Simulation summary

When BaCuP in P63/mmc is calculated with hybrid DFT (HSE06), the computed VBM–CBM gap is 0.00 eV.
Experimentally, BaHgGeSe4 (Ama2) has a band gap of 2.49 eV (orthorhombic). We ran hybrid DFT (HSE06) on BaHgGeSe4 in Ama2 and found that its computed VBM–CBM gap is 2.12 eV.
We ran GW (G0W0@r2SCAN) on Li4MoO5 in Cc (start: r²SCAN) and found that its computed VBM–CBM gap is 4.49 eV.
When CsI2Br in Pnma is calculated with hybrid DFT (HSE06), the computed VBM–CBM gap is 2.82 eV.
We ran DFT (r2SCAN) on YbRu2As2 in I4/mmm and found that its computed VBM–CBM gap is 0.00 eV.
We ran DFT (r2SCAN) on Ra2AgAu in Amm2 and found that its computed VBM–CBM gap is 0.00 eV.
When LaTiO3F in Pnma is calculated with hybrid DFT (HSE06), the computed VBM–CBM gap is 5.43 eV.
When BaAl2Si2 in Pnma is calculated with DFT (r2SCAN), the computed VBM–CBM gap is 0.00 eV.
We ran hybrid DFT (HSE06) on CaCO3 in R32 and found that its computed VBM–CBM gap is 7.05 eV.
We ran DFT (r2SCAN) on SrLa2Sn in P4/mmm and found that its computed VBM–CBM gap is 0.00 eV.
When MgCuP in Pnma is calculated with hybrid DFT (HSE06), the computed VBM–CBM gap is 0.49 eV.
We ran hybrid DFT (HSE06) on In3PS2 in P3m1 and found that its computed VBM–CBM gap is 1.06 eV.
When WReTe2 in Pm is calculated with r2SCAN+rVV10, the computed VBM–CBM gap is 0.00 eV.
When CsCuS2 in Cmcm is calculated with hybrid DFT (HSE06), the computed VBM–CBM gap is 1.75 eV.
When Tl4BSe3Cl in R3m is calculated with DD-r2SCANH with spin-orbit coupling, the computed VBM–CBM gap is 1.98 eV.
We ran hybrid DFT (HSE06) on K2HfF6 in P-3m1 and found that its computed VBM–CBM gap is 9.52 eV.
We ran hybrid DFT (HSE06) on Tl3(TeO3)F in R3 and found that its computed VBM–CBM gap is 3.27 eV.
When Lu2AgCuTe4 in P-4 is calculated with r2SCAN+rVV10, the computed VBM–CBM gap is 1.01 eV.
We ran hybrid DFT (HSE06) on NaBaSb in P63/mmc and found that its computed VBM–CBM gap is 0.77 eV.
We ran DFT (PBEsol) on KSnF3 in R3c and found that its computed VBM–CBM gap is 3.77 eV.
We ran hybrid DFT (HSE06) on BaCuScTe3 in Cmcm and found that its computed VBM–CBM gap is 0.91 eV.
When K3NbTe3Se in Pnma is calculated with r2SCAN+rVV10, the computed VBM–CBM gap is 1.56 eV.
We ran G0W0 with spin-orbit coupling on SbTeCl in P3m1 and found that its computed VBM–CBM gap is 1.47 eV.
We ran DFT (r2SCAN) on Ca5Si2N6 in C2/m and found that its computed VBM–CBM gap is 2.90 eV.
We ran DFT (r2SCAN) on Zr5Sn in Cmmm and found that its computed VBM–CBM gap is 0.00 eV.
When Cs2KSc3Zr2S10 in Cm is calculated with hybrid DFT (HSE06), the computed VBM–CBM gap is 2.44 eV.
We ran hybrid DFT (HSE06) on KSCl5 in C2 and found that its computed VBM–CBM gap is 2.31 eV.
When RbK(N3)2 in P4/nbm is calculated with hybrid DFT (HSE06), the computed VBM–CBM gap is 5.44 eV.
We ran hybrid DFT (HSE06) on CaPbS2 in P4/mmm and found that its computed VBM–CBM gap is 1.00 eV.
We ran PBE0 on RbK3Nb3SbO12 in Cm and found that its computed VBM–CBM gap is 4.47 eV.
We ran r2SCAN+rVV10 on KPt in P63/mmc and found that its computed VBM–CBM gap is 0.00 eV.
We ran r2SCAN+rVV10 on LaZrN2 in P63/mmc and found that its computed VBM–CBM gap is 0.00 eV.